sphalerite-type AlN with In and Lu occupying 8.33% and 8.33% of the cation sublattice, respectively, cell and ions relaxed to zero stress, single Al<sub>40</sub>In<sub>4</sub>Lu<sub>4</sub>N<sub>48</sub> SQS cell
functional: HSE06 on r2SCAN+rVV10 geometries
remark: not checked against measurements
VBM relative to wurtzite, aligned at the anions: -0.05 eV
ΔCBM vs. wurtzite, anion alignment: -0.30 eV